Calculated properties

## B2 AlRu (Pm-3m, #221), at 10 GPa
r²SCAN results
electron-phonon coupling constant λ: 0.366
electron mean free path at 300 K: 9.854 nm